First-principles data

Zr4BN3 [Pm-3m, #221], neutral boron vacancy (V(B)), simulation box of 32 atoms by PBEsol -> DOS within ~0.4 eV of EF 0.303 states/eV per atom
ZrS2 [C2/m, #12], selenium substitutional on sulfur (Se(S)) (site 2 of 3), doped with 8.33% selenium by HSE06 -> length of lattice vector a 18.82 angstrom, lattice constant b 3.712 angstrom, c-axis lattice parameter 6.026 angstrom, average distance from the dopant site to its 3 nearest neighbors 2.674 angstrom, relative variation of the volume per atom 0.710 %
fergusonite YTaO4 [C2/c, #15], carbon substitutional on oxygen (C(O)) (3-fold site), doped with 6.25% carbon by HSE06 -> length of lattice vector a 7.050 angstrom, lattice constant b 11.01 angstrom, c-axis lattice parameter 5.072 angstrom, average distance from the dopant atom to the nearest neighboring atom 2.107 angstrom, relative variation of the volume per atom 0.866 %
Ti4C3O [R-3m, #166], (11-20) face, film 4.6 angstroms in thickness by PBEsol -> workfunction 3.8 eV